Simulation summary

When a neutral O monovacancy in tetragonal zircon BiVO4 is calculated with r2SCAN with the RPA's correction, the energy of a vacancy of O with the RPA's correction is 4.78 eV.
When a neutral O monovacancy in K2MgNiSi2O7 (space group P312) is calculated with r2SCAN+U with the RPA's correction, the energy of a vacancy of O with the RPA's correction is 6.22 eV.
When a neutral O monovacancy in BaMgO2 (space group P3_121) is calculated with r2SCAN with the RPA's correction, the energy of a vacancy of O with the RPA's correction is 6.38 eV.
We ran r2SCAN with the RPA's correction on a neutral O monovacancy in dolomite-type MgSn(BO3)2 and found that its energy of a vacancy of O with the RPA's correction is 5.88 eV.